Computed values

Task: estimate the LAK result for Pb4Sn2Se4TeS in Amm2, orthorhombic (remark: doubtful: it includes the strain energy of another functional's geometry).
Answer: enthalpy of mixing ΔH_mix from the I4mm end members Pb2SnSe2Te and Pb2SnSe2S 5.926 meV per atom